Simulation summary

Task: estimate the DFT-r2SCAN result for a neutral strontium vacancy defect (VSr) in SrNiRhSn2 (No. 129) (Sr-rich regime).
Answer: unrelaxed formation energy 3.64 eV and change of net moment 0.0 μB

Q: What does DFT-r2SCAN give for a neutral copper vacancy defect (VCu) in Cu3SbSe3 (No. 62) (Cu-rich chemical potential, lattice site 4c, frac. coords. [0.21, 0.25, 0.05])?
A: The unrelaxed formation energy is -0.14 eV.

Q: What does r2SCAN+rVV10 give for a neutral sulfur vacancy defect (VS) in ScSb3S6 (No. 11) (Wyckoff position 2e at (0.11, 0.25, 0.43), S-rich limit)?
A: The unrelaxed formation energy is 2.12 eV and the change of net moment is 0.0 μB.

Q: What does DFT-r2SCAN give for a neutral oxygen vacancy defect (VO) in BaIrO5 (No. 2) (under O-rich conditions, 2i site with fractional coordinates 0.18, 0.71, 0.15)?
A: The unrelaxed formation energy is 1.62 eV and the change of net moment is 0.0 μB.

Q: What does DFT-r2SCAN give for a neutral rhodium vacancy defect (VRh) in CeCo4B4-type YRh4B4 (Rh-rich regime)?
A: The unrelaxed formation energy is 2.68 eV and the change of net moment is 0.0 μB.

Q: What does DFT-r2SCAN give for a neutral sulfur vacancy defect (VS) in Bi2O2S (No. 58) (S-rich regime)?
A: The unrelaxed formation energy is 2.61 eV and the change of net moment is 0.0 μB.

Q: What does DFT-r2SCAN give for a neutral gold vacancy defect (VAu) in ScAu (No. 221) (Au-rich regime)?
A: The unrelaxed formation energy is 2.07 eV and the change of net moment is 0.0 μB.

Task: estimate the DFT-r2SCAN result for a neutral thulium vacancy defect (VTm) in TmNi2P2 (No. 139) (Tm-rich regime).
Answer: unrelaxed formation energy 3.76 eV and change of net moment without 4f moments 0.0 μB